Calculated properties

[r²SCAN] GdCdGa intermetallic (P-62m): mean Bader basin volume (Gd) = 19.7 Å³, mean Bader basin volume (Cd) = 23.4 Å³, mean Bader basin volume (Ga) = 24.3 Å³
[r²SCAN+U] CuRhTeO6 (C2/c): nearest neighbours (Te–O) = 1.93 Å, nearest neighbours (Rh–O) = 1.95 Å, nearest neighbours (Cu–O) = 2.01 Å
[r²SCAN] La2Pd3Al4Sn intermetallic (P-4m2): formation energy = -0.8 eV/atom
[r²SCAN] BaZrGeO5 (C2/c) (remark: elastically unstable): elastic constant (C46) = 24.2 GPa